Calculated properties

The reaction O-H* + Ru(EtCp)(dmpd) → O-Ru(EtCp)* + Hdmpd (Ru(EtCp)(dmpd) = (2,4-dimethylpentadienyl)(ethylcyclopentadienyl)ruthenium) at a full inhibitor layer of butylphosphonic acid (bound by BuPO3H2 + OH* → PC4H10O3* + H2O; 0.7 per nm²) on methylated amorphous SiO2 with 2.8 Si-CH3/nm² and 1.4 OH/nm² (model of SiOCH) (1.45 nm² cell, gas at 10 Pa) was studied in transition-state theory on optB88-vdW//r²SCAN+rVV10 (remark: not checked against measurements; from a constrained structure, not a true saddle; one patch of a glass that a learned potential made; the slab may have a lower form; the top may be a constrained point on the way into the layer; with estimated vibrations), where its decadic logarithm of the rate coefficient in s⁻¹ for reaction out of the adsorbed state at 250 °C equals -6.6.